Calculated properties

## tetragonal strontium bismuth iodide (SrBiI) (space group P4/nmm)
r²SCAN, from the optical spectrum results
plasma energy of the free electrons: 5.06 eV

## monoclinic scandium titanium nickel silicide (ScTiNi₂Si₂) (space group P2₁/m)
r²SCAN, from the optical spectrum results
plasma energy of the free electrons: 1.81 eV

## cubic TcRuAl₂ intermetallic (space group Fm3̄m), wavelength: 633, thickness: 10
PBEsol, from the optical spectrum results
plasma energy of the free electrons: 8.00 eV

## tetragonal Li₄Zn₃Ga intermetallic (space group P4̄m2)
r²SCAN, from the optical spectrum results
plasma energy of the free electrons: 6.96 eV